rVV10 run on tetragonal PdZr2S4 (I4_1/amd, #141), neutral missing S atom (v_S), periodic cell with 28 atoms finished: computed electronic gap between occupied and empty levels = 0.000 eV
PET-OMAD-S (machine-learned potential) run on tetragonal Pt2BaP (I4_1/amd, #141), C substitutional on P (C_P), site fraction 1/8 finished: ΔE_sub = 2.83 eV
HSE06+D3 run on orthorhombic H4Hg2N2BrCl (Pmm2, #25) finished: volume = 15.9 A^3/atom
MACE-MPA-0 (machine-learned potential) run on NiNbO4 (I41md), (110) surface, 9.3 Å film finished: surface energy σ = 0.66 J/m^2
LMBJ run on BaSr2Bi2 (P-3m1) finished: electron effective mass = 0.50 m_0
SevenNet-l3i5 (machine-learned potential) run on orthorhombic MoZr3Si2 (Pmc2_1, #26), Cr substitutional on Mo (Cr_Mo), site fraction 1/4 finished: ΔE_sub = 0.65 eV
hybrid DFT (HSE06) run on MgHfPt2Sb2 (Fdd2), neutral Hf-on-Pt antisite, 24-atom cell finished: computed electronic gap between occupied and empty levels = 0.023 eV
hybrid DFT (HSE06) run on rhombohedral AuPd3Mg4 (R-3m, #166), (11-20) facet, t_film = 4.5 Å (remark: doubtful) finished: density of states N(E) averaged over approximately EF ± 0.2 eV = 0.311 states/eV per atom
hybrid DFT (HSE06) run on monoclinic ordered Ga0.875Al0.125P (Pm, #6), neutral interstitial H atom (H_i), periodic cell with 32 atoms finished: computed largest spacing between adjacent energy levels near the Fermi level = 1.051 eV, computed electronic gap between occupied and empty levels = 0.573 eV, total spin moment ms of the cell = 1 μB, largest atomic spin magnetic moment = 0.078 μB
DFT (r2SCAN) run on orthorhombic Ti2CaO4 (Cmcm, #63), Na substitutional on Ti (Na_Ti), with 25% sodium finished: density of states N(E) averaged over approximately EF ± 0.4 eV = 0.063 states/eV per atom
DFT (r2SCAN) run on orthorhombic Cr4FeMgO8 (Imm2, #44), neutral missing Cr atom (v_Cr) (site 1 of 2), periodic cell with 28 atoms finished: density of states N(E) averaged over approximately EF ± 0.4 eV = 0.156 states/eV per atom, electron spin polarization in an energy window around EF = -18.45 %, total spin moment ms of the cell = 6.988 μB, largest atomic spin magnetic moment = 3.765 μB
SG4 run on tetragonal Al3Ru2Mg (P4/mmm, #123), (101) facet, t_film = 11.7 Å finished: E_vac − EF = 3.86 eV
DFT-PBEsol run on trigonal AlCo2Si2 (P-3m1, #164), Ga substitutional on Si (Ga_Si), site fraction 1/18 finished: ΔE_sub = 0.68 eV
hybrid DFT (HSE06) run on CdSn3Se4 (R-3m), (10-10) surface, 3.6 Å film finished: electron affinity = 4.23 eV
r2SCAN+SOC run on tetragonal SnSc8Sb5 (I-4, #82), Pb substitutional on Sb (Pb_Sb) (site 1 of 2), site fraction 1/10 (remark: doubtful: it includes the strain energy of another functional's geometry) finished: ΔE_sub = 0.95 eV
HISS run on tetragonal Al4Mo (I4/m, #87), (001) facet, t_film = 10.5 Å finished: computed Eg = 0.00 eV
optB86b-vdW run on TiNi5, (010) film, about 10 Å thick finished: density of states N(E) averaged over approximately EF ± 0.2 eV = 1.136 states/eV per atom
r2SCAN+SOC run on C15 Co2Ti, Ga substitutional on Co (Ga_Co), with 6.25% gallium finished: density of states N(E) averaged over approximately EF ± 0.4 eV = 1.306 states/eV per atom
r2SCAN+D3(BJ)-ATM run on rhombohedral ZrLa2CaO6 (R-3, #148), (10-10) facet, t_film = 6.9 Å finished: electron affinity = 1.76 eV
SCAN+rVV10 run on orthorhombic Ni4Pd3Cu3La2 (Cmmm, #65) finished: computed Eg = 0.00 eV
r2SCAN+SOC run on tetragonal InAg3Ca (I4mm, #107) (remark: doubtful: it includes the strain energy of another functional's geometry) finished: E_f = -0.19 eV per atom
rVV10 run on orthorhombic ReNb2TaS8 (Imm2, #44), Se substitutional on S (Se_S) (site 3 of 4), site fraction 1/16 (remark: doubtful: the cells may differ in a second way, such as a distortion that only some of them made, so their differences needn't come from the stated change) finished: density of states N(E) averaged over approximately EF ± 0.4 eV = 0.394 states/eV per atom
SevenNet-0 (machine-learned potential) run on tetragonal IrLaMgGe2 (I-4m2, #119), (100) facet, t_film = 8.3 Å finished: surface energy σ = 0.81 J/m^2
DFT-PBEsol run on cubic CuPd6Pt (Fm-3m, #225), neutral missing Pd atom (v_Pd), periodic cell with 32 atoms finished: density of states N(E) averaged over approximately EF ± 0.4 eV = 1.371 states/eV per atom